DFT results

tetragonal (P42/nmc) Hf0.5Zr0.5O2 with Ba on 3.12% of the cation sites and compensating vacancies on 1.56% of the O sites, stress-free, one quasi-random Zr16Hf15BaO63 cell; DFT (LDA) (remark: the same calculation in r2SCAN+rVV10 missed its lab check; the tetragonal cell is distorted, and is tetragonal only on average); energy relative to the polar Pca21 phase: 21.7 meV per formula unit
ZrO2 in the tetragonal P42/nmc phase with 3.12% calcium and 6.25% tantalum substitution on the cation sublattice, cell and ions relaxed to zero stress, single Zr29Ta2CaO64 SQS cell; HSE06 on r²SCAN+rVV10 geometries (remark: the same calculation in r2SCAN+rVV10 missed its lab check); energy relative to the polar Pca21 phase: 28.5 meV per formula unit
vacancy-compensated Gd-doped ZrO2 in the antipolar Pbca structure, 6.25% Gd on cation sites, 1.56% V_O on O sites, cell and ions relaxed to zero stress, single Zr30Gd2O63 SQS cell; DFT-r2SCAN (remark: not checked against measurements); energy relative to the polar Pca21 phase: -4.0 meV per formula unit
antipolar orthorhombic (Pbca) HfO2 with Er on 12.5% of the cation sites and compensating vacancies on 3.12% of the O sites, stress-free, one quasi-random Hf28Er4O62 cell; DFT-PBEsol (remark: not checked against measurements); energy relative to the polar Pca21 phase: -3.1 meV per formula unit